DFT results

GaAl2PAs2 (P3m1, trigonal) by SevenNet-l3i5 (machine-learned potential) -> atomic volume 23 Å³/atom
TaTiSi2 (Cmmm, orthorhombic) by PBEsol -> theoretical band gap 0.0 eV
tetragonal copper(I) sulfide(001) surface, 13.0 Å slab by r²SCAN -> mean NN distance 2.237 Å, slab thickness d between the centres of the outermost atoms 11.80 Å, shortest nearest-neighbor distance 2.114 Å
cotunnite-type CaH2 (Pnma), (010) surface, 7.1 Å film by HSE06@PBE -> VBM depth below vacuum 5.2 eV